Simulation summary

DFT-r2SCAN predicts that monoclinic GaZnF5 (#15) has a formation enthalpy of -2.72 eV/atom.
r2SCAN predicts that GaSb incorporating 5% GaAs and 10^20.3 zinc atoms per cm³, grown at 500 °C with anion share 0.6 under a hydrogen pressure of 10^−1 bar and subsequently heat-treated at 400 °C has a log₁₀ of the valence-band hole concentration in cm⁻³ of 20.30, an acceptor ionization energy of 0.0112 eV, a log₁₀ of the solute saturation concentration in cm⁻³ of 20.64 and a supersaturation (μ − μ_sat) of -0.243 eV.
DFT-HSE06 gives CsBaF3 (Pnma) a calculated bandgap of 7.80 eV.
r2SCAN+rVV10 gives cubic actinium nitride (#225) a formation enthalpy of -1.35 eV/atom.